First-principles data

DFT-r2SCAN run on Mg2HfO4 (C2/m, no. 12) finished: mean on site force constant (Mg) = 210 N/m, mean on site force constant (Hf) = 366 N/m, mean on site force constant (O) = 219 N/m
DFT-r2SCAN run on Nd3MnAlS7 (P6_3, no. 173) finished: mean on site force constant (Nd) = 118 N/m, mean on site force constant (Mn) = 76 N/m, mean on site force constant (Al) = 216 N/m, mean on site force constant (S) = 117 N/m
DFT-r2SCAN run on YMgIn (P-62m) finished: mean on site force constant (Y) = 78 N/m, mean on site force constant (Mg) = 68 N/m, mean on site force constant (In) = 91 N/m
DFT-r2SCAN run on Sr3YIrO6 (R-3c, no. 167) finished: mean on site force constant (Sr) = 117 N/m, mean on site force constant (Y) = 289 N/m, mean on site force constant (Ir) = 544 N/m, mean on site force constant (O) = 159 N/m